[DD-PBE0 on HSE06 geometries] α-Al2O3 in R-3c, C on O's site next to C on O's site, charge -1, spin 1/2, about C1 symmetry, nucleus: Al with 5 O at 1.85 to 2.05 Å and 1 C at 1.94 Å, 1.94 Å from the atom with the most spin (remark: the isotropic part lacks core polarization): isotropic hyperfine parameter a for ²⁷Al = -22.6 MHz, axial part b of the aluminum-27 hyperfine interaction (A∥ = A_iso + 2b) = 2.05 MHz
[DD-PBE0 on HSE06 geometries] AlN, (B_Al + Ca_Al) complex, charge 0, spin 1/2, about Cs symmetry, nucleus: Al with 4 N at 1.82 to 1.91 Å, 1.91 Å from the atom with the most spin, mean of 2 alike (remark: the isotropic part lacks core polarization): isotropic hyperfine parameter a for ²⁷Al = -25.9 MHz, axial part b of the aluminum-27 hyperfine interaction (A∥ = A_iso + 2b) = 1.27 MHz